First-principles data

PBEsol + Boltzmann transport with a constant mean free path predicts that ScPtZn (Cmcm) (r2SCAN structure, axes a < c < b) (remark: the same calculation in r2SCAN missed its lab check; a component's sign depends on the scattering that is assumed) has a low-field Hall coefficient R0 for H ∥ a at T = 295 K of -0.664 ×10⁻¹⁰ m³/C, an ordinary Hall coefficient R0 at 295 K in a weak field parallel to b (negative for electron-like carriers) of 0.777 ×10⁻¹⁰ m³/C, an ordinary Hall resistivity per unit field ρH/B at 295 K for weak B along c (negative for electron-like conduction) of -0.581 ×10⁻¹⁰ m³/C and a low-field ordinary Hall constant at 295 K, averaged over field directions (positive if hole-like) of -0.156 ×10⁻¹⁰ m³/C.

r2SCAN meta-GGA predicts that the H–vacancy complex (Hᵢ–V_Si) in alpha-quartz silicon dioxide (#154) (charge -1, C1 symmetry, local vibrational mode: the 3rd highest of 3, mainly a stretch of O-O, in a phonon gap) (remark: its lab check passed, but had no case like this; may depend on the cell's size and k-points) has a ν_harm(¹⁸O) − ν_harm(¹⁶O) for isotopic substitution of the defect O of -21.2 cm-1 and a Δω_harm (¹⁶O → ¹⁸O, one O at 1.49 Å from the defect O) of -23.0 cm-1.

ωB97M(2)//PBE0-D3(BJ) gives the gas-phase reaction TiH4 + NH3 → TiH3(NH2) + H2 (remark: not checked against measurements; the reactants first form a complex; the barrier from the reactants' complex may be much higher) a Δ‡H (one step, 298 K, from separated reactants) of -37.0 kJ/mol.

r2SCAN meta-GGA predicts that the N_O defect in melt-quenched amorphous InGaZnO₄ (quench rate: 270 K/ps) (q = 0, d(N–Ga) = 1.86, 1.97 Å, d(N–In) = 2.15 Å) (remark: a learned potential made the glass) has a Bader charge on that N atom of -1.17 e.